r²SCAN+rVV10 with HSE06 band edges predicts that a bismuth oxyselenide (103) (I4/mmm)/AlInP<sub>2</sub> (100) (P-4m2) [zincblende (110)] heterostructure has a VBO (Bi<sub>2</sub>O<sub>2</sub>Se − AlInP<sub>2</sub>) of -0.209 eV and a CBO (Bi<sub>2</sub>O<sub>2</sub>Se − AlInP<sub>2</sub>) of -1.45 eV.
r²SCAN+rVV10 predicts that cobalt monoboride (001) (Pnma) on a titanium dioxide (110) (P4<sub>2</sub>/mnm) substrate has a shortest interatomic distance across the interface of 1.39 angstrom and an interface dipole potential of -0.265 eV.
r²SCAN+rVV10 predicts that YNi<sub>2</sub> (100) (Fd-3m) on an aluminum nitride (10-10) (P6<sub>3</sub>mc) substrate (remark: this method failed a lab check: work of separation) has an interface separation energy of 2.80 J/m2.
r²SCAN+rVV10 predicts that ML molybdenum diselenide supported on rhenium (10-10) has an energy per unit area to separate the interface into unrelaxed slabs of 1.50 J/m2, a sheet-to-surface distance of 2.38 angstrom, a WF of the contact of 4.85 eV and a vacuum level with the sheet relative to that without it of -0.361 eV.
r²SCAN+rVV10 predicts that aluminum (111) (Fm-3m) on a lutetium (0001) (P6<sub>3</sub>/mmc) substrate has an interface separation energy of 2.75 J/m2, a shortest interatomic distance across the interface of 2.81 angstrom and a contact potential difference of 0.489 eV.
r²SCAN+rVV10 with HSE06 band edges gives a strontium telluride (100) (Fm-3m)/lead selenide (100) (Fm-3m) heterostructure a VBO (SrTe − PbSe) of -0.540 eV and a CBO (SrTe − PbSe) of 1.35 eV.
r²SCAN+rVV10 predicts that FeNi<sub>3</sub>Si<sub>8</sub> in Pm-3m (partner: SrTiO3(001)) has a work of adhesion to the SrTiO<sub>3</sub>(001) surface from r2SCAN with the rVV10 van der Waals correction of 2.07 J/m2.
r²SCAN predicts that Ta3Zn in Fm-3m has a ρ<sub>calc</sub> of 14.78 g cm⁻³, an E<sub>coh</sub> of 6.19 eV per atom and a DOS at the Fermi level of 0.896 per eV per atom.
r²SCAN+rVV10 with HSE06 band edges gives beryllium (0001) deposited on rock salt-type lithium fluoride (110) a Schottky barrier to the conduction band of 5.85 eV.
r²SCAN+rVV10 predicts that chromium (110) deposited on M′-fergusonite-type yttrium tantalate (010) (remark: this method failed a lab check: a work of adhesion's change between two substrates) has a work of interfacial separation per unit area of 1.57 J/m2, a W<sub>ad</sub> (capped at 2γ_metal) of 1.57 J/m2 and an angle of contact of 120 °.
r²SCAN+rVV10 predicts that copper (100) (Fm-3m) on a hafnium oxide (010) (Pbca) substrate (remark: this method failed a lab check: work of separation) has an interface separation energy of 1.52 J/m2.
r²SCAN+rVV10 predicts that strontium oxide (100) (Fm-3m) on a strontium peroxide (001) (I4/mmm) substrate has an interface separation energy of 1.01 J/m2, a shortest interatomic distance across the interface of 2.41 angstrom and an interface dipole potential of -1.00 eV.
r²SCAN+rVV10 gives copper aluminum oxide (11-20) (P6<sub>3</sub>/mmc) on a CaPdF<sub>6</sub> (01-12) (R-3) substrate an interface separation energy of 1.88 J/m2, a shortest interatomic distance across the interface of 1.76 angstrom and an interface dipole potential of -2.40 eV.
HSE06 with spin–orbit coupling predicts that the In<sub>0.0625</sub>Ga<sub>0.9375</sub>As<sub>0.5625</sub>Sb<sub>0.4375</sub>/In<sub>0.1875</sub>Al<sub>0.75</sub>Ga<sub>0.0625</sub>As<sub>0.6875</sub>Sb<sub>0.3125</sub> heterojunction, (001) orientation, at the in-plane lattice constant of InP has a CBO (In<sub>0.1875</sub>Al<sub>0.75</sub>Ga<sub>0.0625</sub>As<sub>0.6875</sub>Sb<sub>0.3125</sub> − In<sub>0.0625</sub>Ga<sub>0.9375</sub>As<sub>0.5625</sub>Sb<sub>0.4375</sub>) of 0.560 eV, a VBO (In<sub>0.0625</sub>Ga<sub>0.9375</sub>As<sub>0.5625</sub>Sb<sub>0.4375</sub> − In<sub>0.1875</sub>Al<sub>0.75</sub>Ga<sub>0.0625</sub>As<sub>0.6875</sub>Sb<sub>0.3125</sub>) of 0.406 eV, a theoretical band gap of In<sub>0.0625</sub>Ga<sub>0.9375</sub>As<sub>0.5625</sub>Sb<sub>0.4375</sub> of 0.648 eV and a theoretical band gap of In<sub>0.1875</sub>Al<sub>0.75</sub>Ga<sub>0.0625</sub>As<sub>0.6875</sub>Sb<sub>0.3125</sub> of 1.61 eV.
r²SCAN+rVV10 predicts that silica (001) (P4<sub>1</sub>2<sub>1</sub>2) on a neodymium orthoborate (101) (Pnma) substrate has an interface separation energy of 2.07 J/m2, a shortest interatomic distance across the interface of 1.69 angstrom and an interface dipole potential of 4.60 eV.
r²SCAN gives BaSrO<sub>2</sub> in R-3m a net magnetization of 0.00 μ_B/atom.